Calculated properties

| Crystal | Space group | Case | Method | Remark | a_iso(¹⁷O) [MHz] | Anisotropic ¹⁷O hyperfine coupling constant b (A∥ = a + 2b) [MHz] |
|---|---|---|---|---|---|---|
| α-quartz SiO2 | P3221 | As on Si's site next to interstitial F, charge -1, spin 1/2, about C1 symmetry, nucleus: O with 1 Si at 1.60 Å and 1 As at 1.84 Å, 1.84 Å from the atom with the most spin | r2SCAN on HSE06 geometries | this charge is never the stable one; in a test radical the isotropic part was over 25% off the all-electron value | -115 | -22.3 |